First-principles data

| crystal | symmetry | functional | rigidity modulus [GPa] | tensile modulus [GPa] |
|---|---|---|---|---|
| MgZn4S5 | Pmn21 | r2SCAN meta-GGA | 33 | 86 |
| NiZrGe | P-62m, No. 189 | r2SCAN meta-GGA | 70 | 183 |
| W2Ta | Cmcm, No. 63 | r2SCAN meta-GGA | 110 | 293 |
| Mn4PbSr3O10 | Pmn2_1, No. 31 | r2SCAN+U | 75 | 187 |